DFT results

An In dopant on an Ag site (site 1 of 3) in ordered BaAg2Ga1.5Al0.5 [C222] (1/12 substitution) was studied in DFT-r2SCAN (remark: doubtful: it includes the strain energy of another functional's geometry), where its substitution energy equals -0.70 eV.
Within DFT-PBEsol, a Hf dopant on a Ti site (next to 4 Cu and 4 Ru) in Cu1 Ru3 Ti4 [Pmmm] (1/16 substitution) is found to have a substitution energy of 0.14 eV.
Within DFT-r2SCAN, C1 Cu1 S2 Sb2 [Cm] is found to have a density of states within about 0.4 eV of the Fermi level of 0.368 states/eV per atom.
An In dopant on an Al site (8-fold site) in Al3 Rh2 Ru1 [P4/mmm] (1/12 substitution) was studied in DFT (LDA) (remark: doubtful: it includes the strain energy of another functional's geometry), where its substitution energy equals 1.88 eV.
A Ru dopant on a Mg site (site 1 of 2) in Mg2 O4 Si1 [P-3m1] (1/8 substitution) was studied in DFT-PBEsol, where its calculated gap between filled and empty levels equals 0.954 eV.
Ga substituting for As in ZrNi5As [P4/mmm] (1 in 4) was studied in MACE-MPA-0 (machine-learned potential), where its substitution energy equals 0.46 eV.
Within DFT (LDA), the (110) surface of Ta4Rh [I4/m] (10.1 Å film) (remark: doubtful: it includes the strain energy of another functional's geometry) is found to have a surface energy of 3.97 J/m2.
a (11-20)-oriented Pt2 Si1 Sr1 surface [P6222] (10.3 Å thick film) was studied in DFT-PBEsol, where its work function equals 3.83 eV.
Within PET-OMat-S (machine-learned potential), IrRh2In3 [Cmmm] is found to have a volume of 17.1 Å³/atom.
MoIr [Pmma] was studied in LAK, where its density of states within about 0.4 eV of the Fermi level equals 0.596 states/eV per atom.
A neutral interstitial H atom in pyrite-type PdN2 [Pa-3] (supercell of 48 atoms, under palladium-rich conditions) was studied in DFT-HSE06 (remark: doubtful: it includes the strain energy of another functional's geometry), where its formation energy equals 1.16 eV.
Within HSE03, Ru6 Si5 Zn1 [C2/m] is found to have a density of states within about 0.4 eV of the Fermi level of 0.191 states/eV per atom.
P substituting for N in RbVN2 [Fd-3m] (1 in 16) was studied in DFT (LDA) (remark: doubtful: it includes the strain energy of another functional's geometry), where its substitution energy equals 2.14 eV.
Ni substituting for Pt (next to 1 Mg and 11 Pt) in MgPt8 [I4/mmm] (1 in 24) was studied in DFT-HSE06, where its density of states within about 0.4 eV of the Fermi level equals 0.741 states/eV per atom.
Within DFT-HSE06, a Sn dopant on a Ge site (4-fold site) in Co4 Ga1 Ge3 Y2 [C222] (1/9 substitution) is found to have a density of states within about 0.4 eV of the Fermi level of 0.488 states/eV per atom.
A Cl dopant on an O site in Ga1 La3 O1 [Pm-3m] (1/8 substitution) was studied in DFT-r2SCAN, where its lattice constant a equals 5.060 Å, its mean distance from the doped site to its 6 nearest neighbours equals 2.679 Å and its change in volume per atom equals 3.101 %.